DFT results

## BaGe(AsO<sub>4</sub>)<sub>2</sub>(0 0 1) surface (space group C2/m, #12), half a plane of Ba termination above O
r²SCAN results
filled surface-state level above E<sub>v</sub>: 0.16 eV
half the trace of the surface stress tensor (tensile positive): -0.4 N/m

## rock-salt NaH(1 1 0) surface, half a plane of NaH termination above NaH, from the bulk band edges
HSE06 results
CBM depth below vacuum: 0.17 eV